Computed values

crystal	system	functional	remark	result
SiO₂(101) (α-cristobalite, 4.9 single silanols/nm²)	band of the bend of OH bonded to Si (mixed with the Si-O stretch of OH bonded to Si; one mode per cell) at the reacting site before the step O-SiH3* + H2O → O-SiH2(OH)* + H2 (earlier: SiH3(NiPr2) binds at O-H and loses NiPr2 as HNiPr2), in-plane cell area of 1.6 nm²	r²SCAN+rVV10	not checked against measurements	infrared intensity I⊥ (per cell, field perpendicular to the surface plane) 59 km/mol
otherwise bare Si(001)-2×1	band of the wag of SiH2 bonded to two Si (one mode per cell) at the reacting site before the step SiH2* → Si* + H2(g) (bridging the two atoms of one dimer (Si and Si)), in-plane cell area of 2.4 nm²	r²SCAN+rVV10	not checked against measurements; this method's intensities are noisy on Si and Ge, and weak ones by twofold or more	infrared intensity I⊥ (per cell, field perpendicular to the surface plane) 0.1 km/mol
saturated AlN(101̄0) with one Al–NH₂ bond per topmost Al and one N–H bond per topmost N	band of the rock of CH3 bonded to Si (the highest in wavenumber of 3 such; 3 modes per cell) at the reacting site after the step N-H* + SiMe3(NMe2) → N-SiMe3* + HNMe2, in-plane cell area of 0.9 nm²	PBEsol	not checked against measurements; the product may have lower forms; rough, from few k-points	IIR per cell (in-plane, x + y) 360 km/mol
hydroxylated m-HfO₂(1̄11) with 2.3 terminal and 2.3 bridging OH groups per nm²	band of the O-H stretch of hydrogen-bonded OH bonded to two Hf (one mode per cell) at the reacting site after the step O-H* + HfCl4 → O-HfCl3* + HCl, in-plane cell area of 1.3 nm²	PBEsol	not checked against measurements; the product may have lower forms	infrared intensity I⊥ (per cell, field perpendicular to the surface plane) 35 km/mol
(0001)-oriented β-Si₃N₄ with 6.0 NH₂ and 6.0 NH surface species per nm²	band of the antisymmetric N-H stretch of NH2 bonded to Mo (mixed with the antisymmetric N-H stretch of NH2 bonded to Si; one mode per cell) at the reacting site after the step N-MoF5* + NH3 → N-MoF4(NH2)* + HF (earlier: MoF6 binds at N-H and loses F as HF; one surface proton had also moved), in-plane cell area of 1.5 nm²	r²SCAN+rVV10	not checked against measurements; the product may have lower forms	infrared intensity I⊥ (per cell, field perpendicular to the surface plane) 4.9 km/mol
OH-terminated α-Al₂O₃(0001) with 15.3 bridging OH nm⁻²	band of the Al-O stretch of OH bonded to two Al (mixed with the motion of the slab's own bonds; one mode per cell) at the reacting site after the step O-H* + SiCl4 → O-SiCl3* + HCl, in-plane cell area of 1.4 nm²	PBEsol	not checked against measurements; the product may have lower forms; less sure, as it couples to atoms that were held	infrared intensity I⊥ (per cell, field perpendicular to the surface plane) 22 km/mol